Calculated properties

r2SCAN meta-GGA predicts that AlFe2Zr2 (Cmmm, orthorhombic) has a product of resistivity and electron mean free path along the least favourable axis of 28.3 ×10⁻¹⁶ Ω m² and a current spin polarization of 26 %.
r2SCAN meta-GGA gives B2CaRh2 (Fddd, orthorhombic) a product of resistivity and electron mean free path along the least favourable axis of 67.2 ×10⁻¹⁶ Ω m².
r2SCAN meta-GGA predicts that TmFe4Si2 (Pnnm) has a product of resistivity and electron mean free path along the least favourable axis of 23.1 ×10⁻¹⁶ Ω m² and a current spin polarization of 75 %.
r2SCAN meta-GGA gives CoTi3 (Cmcm, orthorhombic) a product of resistivity and electron mean free path along the least favourable axis of 65.1 ×10⁻¹⁶ Ω m².